Computed values

At the SCAN level, Al$_3$AgCo$_2$ in Cm (P = 4.5 GPa) shows a near-Fermi-level density of states (DOS, window half-width ≈ 0.2 eV) of 0.453 states/eV per atom.